DFT results

(110) Pd5Zn4Al surface in P4/mmm, film thickness 4.4 Å / BEEF-vdW (remark: doubtful: it includes the strain energy of another functional's geometry) / surface energy 1.1 J/m²
(100) Mg2HfO4 surface in C2/m, film thickness 10.6 Å / r2SCAN+rVV10 (remark: doubtful: it includes the strain energy of another functional's geometry) / surface energy 0.9 J/m²
(110) MnPt2Al surface in P4/mmm, film thickness 12.1 Å / hybrid DFT (HSE06) (remark: not the ground state; doubtful: it includes the strain energy of another functional's geometry) / surface energy 1.6 J/m²
(001) CrRh2Te4 surface in C2/m, film thickness 5.9 Å / DFT (r2SCAN) (remark: doubtful: it includes the strain energy of another functional's geometry) / surface energy 1.1 J/m²
(010) Ta5Mo3 surface in C2/m, film thickness 8.0 Å / PET-MAD-S 1.6 (machine-learned potential) / surface energy 3.3 J/m²
(11-20) delafossite ScAgO2 surface, film thickness 8.0 Å / optB88-vdW / surface energy 1.3 J/m²
LaAu2GaSn in P4/nmm, (100) surface, 6.8 Å film / r2SCAN+SOC / surface energy 1.0 J/m²
BaSrCl4 in R-3m, (11-20) surface, 5.0 Å film / PBEsol+D3(BJ) (remark: doubtful: it includes the strain energy of another functional's geometry) / surface energy 0.4 J/m²
(001) MnTiO3 surface in Pnma, film thickness 10.2 Å / PBEsol+U (remark: not the ground state; doubtful: it includes the strain energy of another functional's geometry) / surface energy 1.3 J/m²
(100) V5Mo7 surface in C2/m, film thickness 6.5 Å / PET-OMAD-S (machine-learned potential) / surface energy 3.0 J/m²
(11-20) CoCuAl3 surface in R3m, film thickness 6.8 Å / EAM (force field) / surface energy 1.3 J/m²
(100) InGaNSb surface in Pmn2_1, film thickness 5.7 Å / hybrid DFT (HSE06) (remark: doubtful: it includes the strain energy of another functional's geometry) / surface energy 0.4 J/m²
(001) ordered Sb2Se1.5Te1.5 surface in Immm, film thickness 10.8 Å / DFT (PBEsol) / surface energy 0.2 J/m²
(11-20) La2LuScO6 surface in P3m1, film thickness 5.6 Å / SevenNet-l3i5+D3(BJ) (machine-learned potential) / surface energy 1.3 J/m²
(11-20) Cd2Zn3S2Se3 surface in R3m, film thickness 8.0 Å / DFT (LDA) (remark: doubtful: it includes the strain energy of another functional's geometry) / surface energy 0.4 J/m²
AgCu8 in R-3, (0001) surface, 12.5 Å film / SOGGA (remark: doubtful: it includes the strain energy of another functional's geometry) / surface energy 1.8 J/m²
(11-20) ScSH surface in P-6m2, film thickness 5.2 Å / hybrid DFT (HSE06) / surface energy 1.3 J/m²
(111) Fe3As surface in Pm-3m, film thickness 8.3 Å / DFT (LDA) / surface energy 1.7 J/m²
(110) Co2NiGa3 surface in P4/mmm, film thickness 7.9 Å / HISS (remark: doubtful: it includes the strain energy of another functional's geometry) / surface energy 0.0 J/m²
Ta2InSe2S2 in Imm2, (100) surface, 6.8 Å film / DFT (PBEsol) / surface energy 1.0 J/m²
(110) WIr2In surface in P4/mmm, film thickness 4.0 Å / DFT (LDA) (remark: doubtful: it includes the strain energy of another functional's geometry) / surface energy 2.9 J/m²
(110) Ca4Au5In surface in P4/mmm, film thickness 10.1 Å / DFT (r2SCAN) / surface energy 0.6 J/m²
NiAuSnSb in P3m1, (11-20) surface, 6.2 Å film / hybrid DFT (HSE06) (remark: doubtful: it includes the strain energy of another functional's geometry) / surface energy 0.9 J/m²
(10-10) Nb2IrCo3 surface in P6_3/mmc, film thickness 4.1 Å / MACE-MPA-0 (machine-learned potential) / surface energy 2.4 J/m²